Calculated properties

With PBE+rVV10L, we obtain for TiNb3Co8 (P-4m2) a density of states within about 0.4 eV of the Fermi level of 1.563 states/eV per atom, a spin polarisation near the Fermi level of -8.91 % and a largest spin moment on one atom of 0.356 μB.
With DFT-LDA, we obtain for PtSnNb2Se8 (P3m1) a density of states within about 0.4 eV of the Fermi level of 0.392 states/eV per atom.
Calculations on Nb3Te4 (P63/m) with r2SCAN+SOC yield a density of states within about 0.4 eV of the Fermi level of 0.413 states/eV per atom.
Calculations on NiCu7In4 (P-3m1) (at a pressure of 8 GPa) with DFT-LDA yield a density of states within about 0.4 eV of the Fermi level of 0.251 states/eV per atom.
Calculations on TaSSe (P63mc) with PBE+D3(BJ) (remark: doubtful) yield a density of states within about 0.4 eV of the Fermi level of 0.632 states/eV per atom.
Calculations on W2MoReS8 (P-6m2) (shear strain of +4.5% between the [1-100] and [11-20] directions) with GFN1-xTB (tight binding) yield a density of states within about 0.4 eV of the Fermi level of 0.220 states/eV per atom, an energy relative to the unstrained cell of 5.003 meV/atom and a shear stress of 2.129 GPa.
With DFT (PBE), we obtain for δ-MoN (P63mc) (P63mc starting geometry) a density of states within about 0.4 eV of the Fermi level of 0.400 states/eV per atom.
With DFT (PBEsol), we obtain for Co3Ir2Si10 (R-3m) (under biaxial strain of -0.8% in the (010) plane) a density of states within about 0.4 eV of the Fermi level of 0.334 states/eV per atom, an energy relative to the unstrained cell of 1.488 meV/atom and a mean in-plane stress, positive in tension of -2.203 GPa.